Calculated properties

Formula & Symmetry & Method & Frohlich parameter (hole) & Frohlich parameter (electron) \\
\hline
HgCu$_2$SiS$_4$ & Pmn2$_1$ & r²SCAN & 1.1 & 0.52 \\